DFT results

[transition-state theory on rev-vdW-DF2//r2SCAN+rVV10] amorphous SiO2 surface bearing 4.1 OH groups per nm², reaction [C2F3O2]* + Ru(tmm)(CO)3 → [C2F3O2]Ru(tmm)(CO)2* + CO (Ru(tmm)(CO)3 = tricarbonyl(trimethylenemethane)ruthenium) at a full inhibitor layer of CF3COOH (bound by CF3COOH + OH* → C2O2F3* + H2O; 3.4 per nm²), surface cell area 1.45 nm², p = 10 Pa (remark: not checked against measurements; an unconfirmed saddle; one patch of a glass that a learned potential made; the slab has a lower form; with estimated vibrations): Arrhenius activation energy for reaction from the adsorbed state (250 °C) = 1.83 eV, log k (base 10, k in s⁻¹) for the surface reaction from the adsorbed state at 250 °C = -5.7, log k_b (base 10, backward reaction, s⁻¹) at 250 °C = 7.9, log10 of the reactive sticking coefficient at 250 °C = -19.5
[transition-state theory on rev-vdW-DF2//r2SCAN+rVV10] amorphous Si3N4 with 4.3 NH2 and 4.3 NH per 100 Å² of surface, reaction W(CO)6 → W(CO)5* + CO, surface cell area 1.16 nm², p = 10 Pa (remark: this method missed its lab check on sticking probabilities; its edge-sharing tetrahedra may be unusually reactive; one patch of a glass that a learned potential made; the slab has a lower form; with estimated vibrations): Arrhenius activation energy for reaction from the adsorbed state (250 °C) = 1.25 eV, log k (base 10, k in s⁻¹) for the surface reaction from the adsorbed state at 250 °C = 0.3, log k_b (base 10, backward reaction, s⁻¹) at 250 °C = 3.2, log10 of the reactive sticking coefficient at 250 °C = -13.2
[transition-state theory on optB88-vdW//r2SCAN+rVV10] clean W(110), reaction RuCp2 → C10H9Ru* + H* (by C-H scission; RuCp2 = bis(cyclopentadienyl)ruthenium), surface cell area 1.13 nm², p = 10 Pa (remark: r2SCAN+rVV10 missed its lab check on sticking probabilities; crowded by its periodic images; the adsorbed molecule has a nearly broken bond; with estimated vibrations): Arrhenius activation energy for reaction from the adsorbed state (250 °C) = 0.11 eV, log k (base 10, k in s⁻¹) for the surface reaction from the adsorbed state at 250 °C = 12.0
[transition-state theory on r2SCAN+rVV10] amorphous Ta2O5 with 4.7 OH per nm², reaction Ru(tmm)(CO)3 → Ru(tmm)(CO)2* + CO (Ru(tmm)(CO)3 = tricarbonyl(trimethylenemethane)ruthenium), 1.27 nm² cell, gas at 10 Pa (remark: this method missed its lab check on sticking probabilities; one patch of a glass that a learned potential made; the slab has a lower form): Arrhenius activation energy for reaction from the adsorbed state (250 °C) = 1.63 eV, base-10 logarithm of the Arrhenius A factor for reaction from the adsorbed precursor state in s⁻¹ at 250 °C = 12.7, log k (base 10, k in s⁻¹) for the surface reaction from the adsorbed state at 250 °C = -2.9, log k_b (base 10, backward reaction, s⁻¹) at 250 °C = 7.4, log10 of the reactive sticking coefficient at 250 °C = -12.2
[transition-state theory on HSE06-D3(BJ)//r2SCAN+rVV10] amorphous Al2O3 surface bearing 7.2 OH groups per nm², reaction O-H* + MoO2Cl2 → O-MoO2Cl* + HCl at a full inhibitor layer of (diethylamino)trimethylsilane (bound by SiMe3(NEt2) + H* → SiC3H9* + C4H11N; 2.7 per nm²), less one molecule per cell,, surface cell area 1.11 nm², p = 10 Pa (remark: not checked against measurements; one patch of a glass that a learned potential made; the slab has a lower form; with estimated vibrations): Arrhenius activation energy for reaction from the adsorbed state (400 °C) = 1.09 eV, log k (base 10, k in s⁻¹) for the surface reaction from the adsorbed state at 400 °C = 5.1, log k_b (base 10, backward reaction, s⁻¹) at 400 °C = 7.8, E_a,des of the gaseous product at 400 °C (Arrhenius) = 0.39 eV, log10(k_des/s⁻¹) of the gaseous product at 400 °C = 12.7, log10 of the reactive sticking coefficient at 400 °C = -3.4
[transition-state theory on HSE06-D3(BJ)//r2SCAN+rVV10] Si(100)-2×1:H, with a single H on every dimer atom, reaction Si-H* + Si2Cl6 → Si-Cl* + SiH(SiCl3)Cl2, surface cell area 1.18 nm², p = 10 Pa (remark: r2SCAN+rVV10 missed its lab check on sticking probabilities): Arrhenius activation energy for reaction from the adsorbed state (250 °C) = 1.49 eV, log k (base 10, k in s⁻¹) for the surface reaction from the adsorbed state at 250 °C = -1.7, log k_b (base 10, backward reaction, s⁻¹) at 250 °C = -0.8, log10 of the reactive sticking coefficient at 250 °C = -13.2
[transition-state theory on optB88-vdW//r2SCAN+rVV10] clean TiN(100) surface, reaction [C6H6N]* + MoOCl4 → Cl* + [C6H6N]MoOCl3 at a full inhibitor layer of aniline (bound by aniline → C6H6N* + ½ H2; 4.5 per nm²), surface cell area 1.78 nm², p = 10 Pa (remark: not checked against measurements; an unconfirmed saddle; its electronic state is in doubt; other bonds change too; the adsorbed precursor is ionized, so this holds only at about one per cell; with estimated vibrations): Arrhenius activation energy for reaction from the adsorbed state (400 °C) = 0.97 eV, log k (base 10, k in s⁻¹) for the surface reaction from the adsorbed state at 400 °C = 3.6
[transition-state theory on rev-vdW-DF2//r2SCAN+rVV10] clean Ru(0001), reaction Ru(cymene)(chd) → C16H21Ru* + H* (by C-H scission; Ru(cymene)(chd) = (1,3-cyclohexadiene)(p-cymene)ruthenium) at a full inhibitor layer of (dimethylamino)trimethylsilane (bound by SiMe3(NMe2) → SiC5H14N* + ½ H2; 1.9 per nm²), surface cell area 1.57 nm², p = 10 Pa (remark: not checked against measurements; the inhibitors move aside, over an unknown barrier; with estimated vibrations): Arrhenius activation energy for reaction from the adsorbed state (250 °C) = 1.37 eV, log k (base 10, k in s⁻¹) for the surface reaction from the adsorbed state at 250 °C = -0.9, log k_b (base 10, backward reaction, s⁻¹) at 250 °C = 11.9, log10 of the reactive sticking coefficient at 250 °C = -16.0
[transition-state theory on r2SCAN+rVV10] clean Cu(110), reaction BuSH → SBu* + H* (by S-H scission; BuSH = butanethiol), surface cell area 1.08 nm², p = 10 Pa (remark: this method missed its lab check on sticking probabilities): Arrhenius activation energy for reaction from the adsorbed state (250 °C) = 0.19 eV, base-10 logarithm of the Arrhenius A factor for reaction from the adsorbed precursor state in s⁻¹ at 250 °C = 13.0, log k (base 10, k in s⁻¹) for the surface reaction from the adsorbed state at 250 °C = 11.2, log k_b (base 10, backward reaction, s⁻¹) at 250 °C = 2.3, log10 of the reactive sticking coefficient at 250 °C = 0.0
[transition-state theory on optB88-vdW//r2SCAN+rVV10] clean Mo(110), reaction Mo(CO)6 → Mo(CO)5* + CO* at a full inhibitor layer of hexafluoroacetylacetone (enol) (bound by Hhfac → C5HO2F6* + ½ H2; 2.6 per nm²), surface cell area 1.54 nm², p = 10 Pa (remark: not checked against measurements; from a constrained structure, not a true saddle; the inhibitors move aside, over an unknown barrier; the top may be a constrained point on the way into the layer; with estimated vibrations): Arrhenius activation energy for reaction from the adsorbed state (250 °C) = 3.97 eV, log k (base 10, k in s⁻¹) for the surface reaction from the adsorbed state at 250 °C = -27.4, log k_b (base 10, backward reaction, s⁻¹) at 250 °C = -4.9, log10 of the reactive sticking coefficient at 250 °C = -39.6
[transition-state theory on optB88-vdW//r2SCAN+rVV10] amorphous TiO2 with 4.1 OH per nm², reaction O-H* + HfCl4 → O-HfCl3* + HCl at a full inhibitor layer of 3-hexyne (bound by hexyne + H* → C6H11*; 2.7 per nm²), 1.46 nm² cell, gas at 10 Pa (remark: not checked against measurements; a higher saddle may lie on the way; an unconfirmed saddle; one patch of a glass that a learned potential made; the rate leaves out the wait in a deeper state, so may be far too fast; with estimated vibrations): Arrhenius activation energy for reaction from the adsorbed state (250 °C) = 0.73 eV, log k (base 10, k in s⁻¹) for the surface reaction from the adsorbed state at 250 °C = 6.1, log k_b (base 10, backward reaction, s⁻¹) at 250 °C = 12.7, log10 of the reactive sticking coefficient at 250 °C = 0.0
[transition-state theory on HSE06-D3(BJ)//r2SCAN+rVV10] amorphous HfO2 with 6.7 OH per nm², reaction [C2H5S]* + Hf(NMe2)4 → NMe2* + [C2H5S]Hf(NMe2)3 (Hf(NMe2)4 = tetrakis(dimethylamido)hafnium) at a full inhibitor layer of ethanethiol (bound by EtSH + OH* → C2H5S* + H2O; 3.3 per nm²), 1.19 nm² cell, gas at 10 Pa (remark: not checked against measurements; from a constrained structure, not a true saddle; one patch of a glass that a learned potential made; the products lie above the transition state; with estimated vibrations): Arrhenius activation energy for reaction from the adsorbed state (250 °C) = 0.74 eV, log k (base 10, k in s⁻¹) for the surface reaction from the adsorbed state at 250 °C = 6.0, log10 of the reactive sticking coefficient at 250 °C = -11.7